Computed values

Compound; Symmetry; System; Theory; Remark; Defect formation energy with E_F halfway between the VBM and CBM [eV]
Ti₂PtBa₄O₁₀; Cmce; point defect Nb_{Ti}, in the growth that favours it most; r2SCAN with HSE06 band edges; -; 0.45
In₂MoO₁₀Te₂; P2₁/c; point defect Te_{In}, site 4e at 0.18 0.74 0.13, in the growth that favours it most; r2SCAN+rVV10 with HSE06 band edges; further charges may be stable; 0.67
Ga₂Ba₄O₇; P2₁/c; point defect Mg_{Ga}, site 4e at 0.07 0.07 0.2, in the growth that favours it most; r2SCAN with HSE06 band edges; -; -0.11
cotunnite hafnia; Pnma; point defect Nb_{Hf}, in the growth that favours it most; r2SCAN with HSE06 band edges; further charges may be stable; -0.23
ScWN3; P21/m; Nb on W's site, in equilibrium with the phases into which the crystal would decompose; r2SCAN with HSE06 band edges; -; 1.31
B4 zinc oxide; -; point defect Ta_{Zn}, in the growth that favours it most; r2SCAN with HSE06 band edges; further charges may be stable; -1.07
zircon-type ScPO4; I41/amd; Mg on Sc's site, in the growth that favours it most; r2SCAN with HSE06 band edges; further charges may be stable; -0.15
pyrochlore thulium titanate; -; point defect Cl_{O}, site 48f at 0.42 0.12 0.12, in the growth that favours it most; r2SCAN with HSE06 band edges; further charges may be stable; 1.06
rhombohedral yttrium oxyfluoride; -; point defect F_{O}, in the growth that favours it most; r2SCAN with HSE06 band edges; -; -1.61
NaW₂O₉As; P2₁2₁2₁; point defect As_{W}, site 4a at 0.11 0.11 0.65, in the growth that favours it most; r2SCAN with HSE06 band edges; further charges may be stable; 1.99
TeOF2; P21; O on F's site, site 2a at 0.3 0.08 0.17, in the growth that favours it most; r2SCAN+rVV10 with HSE06 band edges; -; 0.64
AlGaZnO₄; Imma; point defect Mg_{Ga}, in the growth that favours it most; r2SCAN with HSE06 band edges; further charges may be stable; 0.33
Ba₂Sc₂B₄O₁₁; C2/c; point defect Mg_{Sc}, site 4a at 0 0 0, in the growth that favours it most; r2SCAN with HSE06 band edges; further charges may be stable; -0.24
calcium orthostannate (Ca₂SnO₄); Imma; point defect La_{Ca}, site 4e at 0 0.25 0.61, in the growth that favours it most; r2SCAN with HSE06 band edges; -; -0.60
SrLaInO4; Pca21; Mg on In's site, in the growth that favours it most; r2SCAN with HSE06 band edges; further charges may be stable; -0.02
K₃SeO₄F; I4/mcm; point defect Hᵢ, in the growth that favours it most; r2SCAN with HSE06 band edges; -; 1.04
orthorhombic lutetium molybdate; -; point defect Nb_{Mo}, site 8d at 0.14 0.39 0.38, in the growth that favours it most; r2SCAN with HSE06 band edges; -; 1.86
aluminum molybdate (Al₂Mo₃O₁₂); Pbcn; point defect Mo_{Al}, in the growth that favours it most; r2SCAN with HSE06 band edges; -; 0.55
ZrSr₆O₈; Fm3̄m; vanadium atom occupying a zirconium lattice site, in the growth that favours it most; r2SCAN with HSE06 band edges; -; 0.96
M-type lutetium tantalate; -; point defect Gd_{Lu}, in the growth that favours it most; r2SCAN with HSE06 band edges; -; 0.13
TiLiF₅; C2/c; point defect Nb_{Ti}, in the growth that favours it most; r2SCAN with HSE06 band edges; further charges may be stable; -1.08
Hf₇Ca₂O₁₆; R3̄; point defect Nb_{Hf}, site 3a at 0 0 0, in the growth that favours it most; r2SCAN with HSE06 band edges; further charges may be stable; -0.53
lithium orthoborate (Li₃BO₃); P2₁/c; point defect Ge_{B}, in the growth that favours it most; r2SCAN with HSE06 band edges; further charges may be stable; 2.17
CdMgO₂; R3m; point defect Ni_{Mg}, in the growth that favours it most; r2SCAN with HSE06 band edges; further charges may be stable; 0.34
NbLaCa₂O₆; Pc; point defect W_{Nb}, in the growth that favours it most; r2SCAN with HSE06 band edges; -; -0.80
VScTe₂O₈; P2₁/c; point defect Zr_{Sc}, in the growth that favours it most; r2SCAN+rVV10 with HSE06 band edges; further charges may be stable; -0.10
PbFCl-type NdSF; -; point defect O_{F}, in the growth that favours it most; r2SCAN with HSE06 band edges; -; 0.36
Cd₃HgCl₈; R3̄m; point defect Mn_{Cd}, in equilibrium with the phases into which the crystal would decompose; r2SCAN+rVV10 with HSE06 band edges; -; 0.00
Ba2Si3O8; P21; interstitial Ba, in the growth that favours it most; r2SCAN with HSE06 band edges; further charges may be stable; 1.41
Zr₃O₃N₂; Cm; point defect O_{N}, site 2a at 0.56 0 0.36, in the growth that favours it most; r2SCAN with HSE06 band edges; further charges may be stable; -0.50
RbYO2; R-3m; Rb on Y's site, in the growth that favours it most; r2SCAN with HSE06 band edges; further charges may be stable; 0.23
Y₂Ba₂O₅; C2/m; point defect Ba_{Y}, in the growth that favours it most; r2SCAN with HSE06 band edges; further charges may be stable; 0.02